DFT results

Calculations on CsFeMoP₂ (I4̄m2) with PET-OMat-S (machine-learned potential) (remark: without LO-TO splitting) yield a top zone-centre optical mode of 347 1/cm.
Calculations on Mo₃NaS₃ (P6₃/m) with SevenNet-0+D3(BJ) (machine-learned potential) (remark: without LO-TO splitting) yield a top zone-centre optical mode of 354 1/cm.
With Stillinger-Weber (force field), we obtain for ordered Cd₀.₂Zn₀.₈S₀.₈Se₀.₂ (R3m) (remark: without LO-TO splitting) a top zone-centre optical mode of 459 1/cm.
Calculations on ordered Si₁.₅Ge₀.₅C (Imm2) with MACE-MPA-0 (machine-learned potential) (remark: without LO-TO splitting) yield a top zone-centre optical mode of 588 1/cm.
Calculations on CaLa5 (C2/m) with PET-OMat-S (machine-learned potential) (remark: without LO-TO splitting) yield a top zone-centre optical mode of 144 1/cm.
With DFT (PBEsol), we obtain for NbO₄Y (P2/c) (remark: without LO-TO splitting) a top zone-centre optical mode of 795 1/cm. In experiments on NbO4Y (M fergusonite (monoclinic), C2/c), the highest zone-centre phonon is 815 cm⁻¹ (powder, Raman-active modes only, Raman spectroscopy).
With DFT (PBE), we obtain for AsGa₃PSb (P3m1) (remark: without LO-TO splitting) a top zone-centre optical mode of 335 1/cm.
Calculations on Co₂Cu (P2/m) with PET-OMat-S (machine-learned potential) (remark: without LO-TO splitting) yield a top zone-centre optical mode of 272 1/cm.
Calculations on AgAu₃Pd₂ (C2/m) with EAM (force field) (remark: without LO-TO splitting) yield a top zone-centre optical mode of 167 1/cm.
Calculations on FeCoNi (I4mm) with PET-OMat-S (machine-learned potential) (remark: without LO-TO splitting) yield a top zone-centre optical mode of 259 1/cm.
Calculations on In2GaSb3 (Imm2) with DFT (PBE) (remark: without LO-TO splitting) yield a top zone-centre optical mode of 193 1/cm.
With PET-OMat-S (machine-learned potential), we obtain for AlGaNP (P3m1) (remark: without LO-TO splitting) a top zone-centre optical mode of 519 1/cm.
With MACE-MPA-0 (machine-learned potential), we obtain for ordered Zr₀.₅Ti₀.₅Si (Pmn2₁) (remark: without LO-TO splitting) a top zone-centre optical mode of 367 1/cm.
Calculations on Pd₅PtSi₃ (Amm2) with MACE-MPA-0 (machine-learned potential) (remark: without LO-TO splitting) yield a top zone-centre optical mode of 367 1/cm.
Calculations on ordered Mg₀.₂₅Cd₀.₅Hg₀.₂₅Se (Cm) with DFT (PBEsol) (remark: without LO-TO splitting) yield a top zone-centre optical mode of 280 1/cm.
Calculations on CuFeSe₂ (P3m1) with MACE-MPA-0 (machine-learned potential) (remark: without LO-TO splitting) yield a top zone-centre optical mode of 237 1/cm.
With PET-OMat-S+D3(BJ) (machine-learned potential), we obtain for ordered Cd₀.₅Zn₀.₅Cl₂ (C2/m) (remark: without LO-TO splitting) a top zone-centre optical mode of 240 1/cm.
Calculations on CoRuSi₂ (P2₁) with PET-OMat-S (machine-learned potential) (remark: without LO-TO splitting) yield a top zone-centre optical mode of 443 1/cm.
With DFT (PBE), we obtain for Ge₆NbTa₂ (C222) (remark: without LO-TO splitting) a top zone-centre optical mode of 254 1/cm.
With DFT (PBE), we obtain for ordered Mg₀.₆Zn₀.₄O (C2/m) (remark: without LO-TO splitting) a top zone-centre optical mode of 547 1/cm.
Calculations on ZrSnS4 (P2/m) with PBE+D3(BJ) (remark: without LO-TO splitting) yield a top zone-centre optical mode of 329 1/cm.
With DFT (PBEsol), we obtain for Ni2AuSn (Cmcm) (remark: without LO-TO splitting) a top zone-centre optical mode of 233 1/cm.
With PBE+D3(BJ), we obtain for ScInSe3 (P3m1) (remark: without LO-TO splitting) a top zone-centre optical mode of 270 1/cm.
With MACE-MPA-0 (machine-learned potential), we obtain for Nb2MnSi6 (C222) (remark: without LO-TO splitting) a top zone-centre optical mode of 437 1/cm.